First-principles data

According to DFT-PBEsol, Fe$_4$PdPtB$_4$ (P4/m) has a bulk modulus B of 257 GPa. According to DFT-r2SCAN, indium-site germanium (site 1 of 2) in ordered In$_{0.5}$Ga$_{0.25}$Al$_{0.25}$As (P3m1) (1 in 8) has a substitutional energy of 1.28 eV. At the WC level, the (10-10) surface of BaTlSb (P63mc) (4.2 Å film) shows an E$_{vac}$ − E$_{CBM}$ of 2.74 eV. According to DFT-PBEsol, a (010) slab of YPt$_2$In (P2$_1$/m) (8.7 Å film) has a work function φ of 4.24 eV. According to DFT-HSE06, a (010) slab of TiMo$_8$ (C2/m) (4.4 Å film) (remark: doubtful: it includes the strain energy of another functional's geometry) has a surface energy σ of 3.07 J m⁻². According to r2SCAN+rVV10, Cd substituting for V in Zn3V2O8 (Cmce) (1 in 4) has a total magnetization of the cell of 2.998 Bohr magnetons and a largest on-site spin moment of 0.714 Bohr magnetons. According to DFT-r2SCAN, Co$_2$Pd$_3$Ni (Cm) has a mean density of states in a window of roughly ±0.4 eV centred on E$_F$ of 0.895 states/eV per atom, a spin polarization ratio near the Fermi energy of -68.29 % and a largest on-site spin moment of 2.165 Bohr magnetons. At the r2SCAN+D3(BJ) level, Mo3ReS6Te2 (P1, triclinic) shows a mean density of states in a window of roughly ±0.4 eV centred on E$_F$ of 0.236 states/eV per atom. At the DFT-r2SCAN level, ordered Mg$_{0.5}$Zn$_{1.5}$BiSbN$_4$ (P1) shows an effective mass of electrons of 0.69 m0. According to HSE03, Mg$_4$IrCu (P4/mmm) has a mean density of states in a window of roughly ±0.2 eV centred on E$_F$ of 0.253 states/eV per atom. According to DFT-PBEsol, Y$_2$SiS (I4$_1$/amd) has a mean density of states in a window of roughly ±0.4 eV centred on E$_F$ of 0.271 states/eV per atom. At the WC level, Al substituting for Tl (site 1 of 2) in TlInBr3 (R3) (1 in 6) (remark: doubtful: it includes the strain energy of another functional's geometry) shows a substitutional energy of 1.47 eV. At the r2SCAN+rVV10 level, platinum-site chromium in B20 PtAl (1 in 32) (remark: doubtful) shows a substitutional energy of 1.88 eV. According to DFT-r2SCAN, a neutral Sr vacancy (next to 2 Ga and 5 Zn) in Sr4Zn3Ga (Pmm2) (32-atom cell) has a mean density of states in a window of roughly ±0.4 eV centred on E$_F$ of 0.744 states/eV per atom. According to DFT-PBEsol, tin-site bismuth in SnWO$_5$ (C2) (1 in 4) (remark: doubtful) has a total magnetization of the cell of 0.197 Bohr magnetons and a largest on-site spin moment of 0.038 Bohr magnetons. At the DFT-r2SCAN level, a (100) slab of CeSiO$_4$ (I4$_1$/amd) (10.5 Å film) shows a theoretical minimum direct band gap of 1.601 eV. According to DFT-r2SCAN, the (010) surface of NbRh (P21/m) (9.1 Å film) has a surface energy σ of 2.44 J m⁻². According to PET-OMat-S (machine-learned potential), a (101) slab of Nb$_5$WMn$_4$ (P4/mmm) (6.0 Å film) has a surface energy σ of 2.80 J m⁻². According to DFT-r2SCAN, ScHfN (P3m1) has an E$_f$ of -1.36 eV per atom. At the HSE06+D3(BJ) level, arsenic-site silicon (site 1 of 4) in anorpiment (As$_2$S$_3$) (P$\bar{1}$) (1 in 16) (remark: doubtful: it includes the strain energy of another functional's geometry) shows a substitutional energy of 0.01 eV. According to DFT-HSE06, a (10$\bar{1}$1) slab of AgCu$_8$ (R$\bar{3}$) (7.6 Å film) has a work function φ of 4.21 eV. According to PET-OMat-S (machine-learned potential), BaSr2Au6 (P6/mmm) has a volume per atom of 27.5 Å³/atom. According to DFT-PBEsol, HfNbTi$_2$C$_4$ (Cm) has a Debye temperature derived from elastic moduli of 746.7 K. At the DFT-PBEsol level, CsFe2SbP (Cmcm) shows an E$_f$ of -0.26 eV per atom. According to DFT (LDA), SnS$_2$ (Cmc2$_1$) has a theoretical band-gap energy of 1.05 eV. Measurements on SnS2 (P-3m1) find a band gap of 2.2 eV (n-type). At the PET-OMat-S (machine-learned potential) level, Ru substituting for Ir (5-fold site) in Ir5Ge7 (I4mm) (1 in 15) shows a substitutional energy of 0.18 eV. At the r2SCAN+rVV10 level, a neutral vacancy on the tin sublattice in SnMoTe$_4$ (P$\bar{6}$m2) (24-atom cell) shows a mean outward NN displacement Δr around the defect of -0.281 Å and a maximum host-atom displacement Δr$_{max}$ of 0.404 Å. According to DFT-PBEsol, a neutral niobium antisite on the tellurium site in Rb$_3$NbSe$_3$Te (R3m) (32-atom cell) has a total magnetization of the cell of 5 Bohr magnetons and a largest on-site spin moment of 2.530 Bohr magnetons. At the DFT-HSE06 level, Zr substituting for Hf in Hf2Si (I4/mcm) (1 in 16) shows a substitutional energy of -0.09 eV. According to PET-OMat-S (machine-learned potential), a (100) slab of AgCuIn$_2$Te$_4$ (I$\bar{4}$2m) (12.6 Å film) has a surface energy σ of 0.56 J m⁻². According to TM, a neutral vacancy on the lanthanum sublattice (next to 4 Cl and 2 In) in La$_4$InCl$_5$ (C2/m) (30-atom cell, from the pure elements) (remark: doubtful: it includes the strain energy of another functional's geometry) has an energy of formation of 1.42 eV. According to DFT-r2SCAN, aluminum-site cadmium (site 2 of 2) in Ga$_2$AlAs$_3$ (R3) (1 in 4) has a lattice parameter along the a axis of 6.942 Å, a lattice constant c of 19.98 Å, an average bond length at the dopant site (4 nearest neighbors) of 2.596 Å and a ΔV/V (per-atom volumes) of 1.590 %.